Within HSE06, MnZnGa (P4/nmm) is found to have a calculated electronic band gap of 0.0 eV.

Within HSE06, MgSnF6 (P312) is found to have a calculated direct band gap of 7.692 eV.

YTi3 (P63/mmc) was studied in HISS, where its density of electronic states g(E) within roughly 0.2 eV on either side of the Fermi level equals 0.746 states/eV per atom.

Within SevenNet-l3i5+D3(BJ) (machine-learned potential), Ca4MgTe5 (Immm) is found to have a volume of 30 A^3/atom.

Se2S (C2) was studied in MACE-MPA-0+D3(BJ) (machine-learned potential), where its lowest optical phonon frequency at Γ (imaginary shown as negative) equals 86.18 1/cm.

Within HSE06, Y2ZrRh3 (P-3m1) is found to have a density of electronic states g(E) within roughly 0.2 eV on either side of the Fermi level of 0.540 states/eV per atom.

W2B3 (Imm2) was studied in SevenNet-l3i5 (machine-learned potential), where its bulk elastic modulus equals 326 GPa.

Within r²SCAN, La4Y2O9 (P3m1) is found to have a volume of 15 A^3/atom.

Cs2NaTa3O9 (P-3m1) was studied in MACE-MPA-0 (machine-learned potential), where its Voigt–Reuss–Hill shear modulus equals 108.7 GPa, its Young's modulus (Voigt–Reuss–Hill average) equals 269.8 GPa, its stiffness matrix element C11 equals 319.8 GPa, its stiffness matrix element C12 equals 99.47 GPa, its stiffness matrix element C13 equals 105.8 GPa and its stiffness matrix element C33 equals 303.4 GPa.

Sr2AuO2I (R-3m) was studied in r²SCAN, where its maximum phonon frequency at Γ (simulation cell) equals 591.6 1/cm.

Within LDA, BaCoNiP2 (I-4m2) is found to have a density of electronic states g(E) within roughly 0.2 eV on either side of the Fermi level of 0.954 states/eV per atom and a maximum local spin moment of 0.000 Bohr magnetons.

Within PBEsol, YHfIrZn (F-43m) is found to have a density of electronic states g(E) within roughly 0.2 eV on either side of the Fermi level of 0.607 states/eV per atom, an average electron speed at the Fermi level of 3.575 10⁵ m/s, a Voigt–Reuss–Hill shear modulus of 20.73 GPa, a Young's modulus (Voigt–Reuss–Hill average) of 59.13 GPa, a stiffness matrix element C11 of 189.8 GPa and a stiffness matrix element C12 of 105.3 GPa.

Within HSEsol+SOC, Zr3Pt2NiGa3 (P-62m) is found to have a density of electronic states g(E) within roughly 0.2 eV on either side of the Fermi level of 0.183 states/eV per atom.

Within HSE06, MgCdO2 (R3m) (at 2 GPa) is found to have a calculated electronic band gap of 2.2 eV.

Within HISS, Cd4SnSe2Te3 (R3m) is found to have a density of electronic states g(E) within roughly 0.2 eV on either side of the Fermi level of 0.118 states/eV per atom.

Within HSE06, InGa2PSb2 (Cm) (remark: doubtful: it includes the strain energy of another functional's geometry) is found to have a formation enthalpy of -0.3 eV/atom.

Ag3Zn (I4/mmm) was studied in r²SCAN (remark: without LO-TO splitting), where its highest-frequency Γ mode without LO–TO splitting equals 168 1/cm.

Al3NPAs (Imm2) was studied in PET-MAD-S 1.6 (machine-learned potential), where its Voigt–Reuss–Hill shear modulus equals 59.95 GPa, its Young's modulus (Voigt–Reuss–Hill average) equals 150.2 GPa, its VRH Poisson's ratio equals 0.253, its Vickers hardness (empirical model) equals 9.053 GPa, its longitudinal acoustic velocity (polycrystalline average) equals 7.480 km/s and its transverse sound velocity vt of the polycrystalline aggregate equals 4.303 km/s.

Within PBEsol, Ta2Zr (C2/m) is found to have an a of 4.723 Å, a b-axis lattice constant of 4.723 Å, a c of 5.667 Å, a ρ of 13.10 g/cc, a mean nearest-neighbor separation of 2.843 Å and an average nearest-neighbor distance around Zr (CN = 8) of 3.004 Å.

Zn6S3SeTe2 (P3m1) was studied in r²SCAN, where its formation enthalpy equals -0.8 eV/atom.

Rb2CaThO4 (P2/m) was studied in r²SCAN, where its εs equals 13.

Within LDA, IrAgCu3 (Cm) (+3.6% biaxial strain in the (001) plane) is found to have a density of electronic states g(E) within roughly 0.2 eV on either side of the Fermi level of 0.607 states/eV per atom.

wurtzite InSb (P6_3mc) (+0.75% uniaxial strain along [0001]) was studied in HSE06, where its calculated direct band gap equals 0.290 eV, its strain energy Es equals 0.484 meV atom⁻¹ and its uniaxial tensile stress (negative in compression) equals 0.654 GPa. Measurements on unstrained InSb (ZnS type, F-43m) find a band gap of 0.17 eV (298 K).

Within rSCAN, hexagonal VSi2 is found to have a density of electronic states g(E) within roughly 0.2 eV on either side of the Fermi level of 0.545 states/eV per atom.